Simulation summary

## NbIn$_{5}$Al intermetallic in Pmm2
DFT-r2SCAN results
ΔE$_{f}$: -0.1 eV/atom